With HSEsol, we obtain for MgLa$_2$HfO$_6$ (R$\bar{3}$) a computed direct band gap of 6.370 eV and a hole eff. mass (directional harmonic avg.) of 1.014 m₀.
Calculations on In$_2$TlAl$_2$Sb$_5$ (Imm2) (pressurized to 3 GPa) with r2SCAN0 yield a computed direct band gap of 1.637 eV.
With HSE06, we obtain for NaICl2 (R-3m) a computed direct band gap of 3.622 eV.
Calculations on LiTiRuSb (F$\bar{4}$3m) with M08-SO yield a computed direct band gap of 4.514 eV.